Calculated properties

According to DFT-LDA, a (11-20) film of SrCu (about 8 Å thick, with Au for the outermost Cu) has a vacuum work function of 3.3 eV.